Calculated properties

Q: What does HSE06 give for a Ge atom occupying a Cu lattice site in chalcopyrite GaCuTe2 (I-42d) (1 out of 16) (remark: doubtful: it includes the strain energy of another functional's geometry)?
A: The energy of substitution is 2.77 eV.

Task: estimate the r²SCAN+rVV10 result for a Si atom occupying an As lattice site (site 1 of 6) in Ga5In2PAs6 (Cm) (1 out of 18) (remark: doubtful).
Answer: energy of substitution 1.47 eV

Task: estimate the r²SCAN result for a Mg atom occupying a Ge lattice site in orthorhombic perovskite ZnGeO3 (1 out of 8).
Answer: energy of substitution 1.36 eV

Task: estimate the PET-OMAD-S (machine-learned potential) result for an Al atom occupying a Ge lattice site in Au2CaGe2 (I4/mmm) (1 out of 10).
Answer: energy of substitution -0.38 eV

Task: estimate the HSE06 result for a Nb atom occupying a vanadium lattice site (site 2 of 2) in V2InYO8 (I-4m2) (1 out of 6) (remark: doubtful: it includes the strain energy of another functional's geometry).
Answer: energy of substitution -0.27 eV

Q: What does r²SCAN give for Ca substituting for Na in NaGaSi (P-3m1) (1 in 18)?
A: The energy of substitution is -1.02 eV.

Task: estimate the SevenNet-l3i5 (machine-learned potential) result for O substituting for F in Cs4HF3 (Pm-3m) (1 in 12).
Answer: energy of substitution 3.68 eV

Task: estimate the optB88-vdW result for Mg substituting for Ga (site 1 of 3) in Ga3Al5N7As (Cm) (1 in 6) (remark: doubtful: it includes the strain energy of another functional's geometry).
Answer: energy of substitution -0.94 eV

Task: estimate the PET-OMat-S (machine-learned potential) result for a Ti atom occupying a Nb lattice site in SnFeNb6 (Pm-3) (1 out of 24).
Answer: energy of substitution -0.18 eV

Task: estimate the r²SCAN+D4 result for a Cl atom occupying a Se lattice site (site 2 of 4) in ordered In0.5Ga0.5Se (P-6m2) (1 out of 24) (remark: doubtful).
Answer: energy of substitution 0.90 eV

Task: estimate the PET-MAD-S 1.6 (machine-learned potential) result for an Al atom occupying a Ga lattice site in GaNiPd (P4/nmm) (1 out of 8).
Answer: energy of substitution -0.40 eV

Task: estimate the PBEsol result for a Sb atom occupying a Sn lattice site (site 2 of 3) in Sn6Mn6Lu (P6/mmm) (1 out of 18).
Answer: energy of substitution 0.05 eV

Q: What does r²SCAN give for a Mn atom occupying a Sc lattice site (14-fold site) in Sc3Mg5 (Cmmm) (1 out of 12)?
A: The energy of substitution is 0.56 eV.

Q: What does PET-OMAD-S (machine-learned potential) give for a Te atom occupying a Bi lattice site in BiMgRb (P4/nmm) (1 out of 8)?
A: The energy of substitution is -0.99 eV.

Task: estimate the PET-OMAD-S (machine-learned potential) result for a Sn atom occupying an In lattice site (site 2 of 5) in AlIn5As4Sb2 (P3m1) (1 out of 15).
Answer: energy of substitution 0.48 eV

Q: What does r²SCAN give for a Ga atom occupying a Pb lattice site in PbMgKCs (Pm) (1 out of 12)?
A: The energy of substitution is 1.30 eV.